{"formula": "AlGaN2", "sg": "P4/mmm, #123", "xc": "WC", "remark": "doubtful: it includes the strain energy of another functional's geometry", "mixing energy relative to AlN and GaN in the Fm-3m structure [meV per atom]": 34.77}